Simulation summary

DD-r2SCANH run on beta-ZrBaF6 finished: calculated VBM–CBM gap = 11.9 eV
DFT-HSE06 run on Ba3SrC8 [C2], +1.8% shear strain between [100] and [010] finished: calculated VBM–CBM gap = 3.4 eV
r2SCAN+rVV10 run on Zn3CdS3Te [Cm, No. 8] finished: calculated VBM–CBM gap = 0.7 eV
DFT-PBEsol run on MoHf2Zr [P4/mmm, No. 123], in the ZrTi2Mo lattice finished: calculated VBM–CBM gap = 0.0 eV